First-principles data

SiO2, Fe migration by the interstitial mechanism, α-quartz, charge +2, unpaired electrons: 4; RPA+ on HSE06's orbitals (remark: this method missed its lab check); E_mig for diffusion along [0 0 1]: 0.09 eV